Calculated properties

Q: What does DFT (LDA) give for BiSbSe$_{3}$ (Pnma) (ε_[010] = -2%, uniaxial)?
A: The E(ε) − E(0) is 2.361 meV/atom and the axial stress under uniaxial loading (tensile positive) is -1.436 GPa.

Q: What does DFT (PBEsol) give for InAl5N6 (P3m1) (at 5 GPa)?
A: The lowest zone-center optical phonon frequency (negative if imaginary) is 75.21 cm-1, the one-third of the trace of the high-frequency dielectric tensor is 5.048 and the isotropically averaged refractive index n(λ → ∞) is 2.247.

Task: estimate the DFT (PBEsol) result for SiGe (Pmma) (+3% biaxial strain in the (010) plane).
Answer: volume per atom 22.5 Å3/atom

Q: What does DFT (LDA) give for W3Ni2Al4 (C222)?
A: The DOS within ~0.2 eV of E$_{F}$ is 0.707 states/eV per atom.